{"compound": "Y3C2I", "space_group": "P-3m1", "system": "neutral C vacancy, 24-atom cell", "method": "r²SCAN", "remark": "doubtful", "total spin magnetic moment of the cell [Bohr magnetons]": 0.436, "maximum spin magnetic moment on a single atom [Bohr magnetons]": 0.040}
{"compound": "Bi3SbSTe5", "space_group": "P1", "system": "neutral Bi vacancy (site 2 of 3), 30-atom cell", "method": "HSE", "remark": "doubtful", "total spin magnetic moment of the cell [Bohr magnetons]": 1}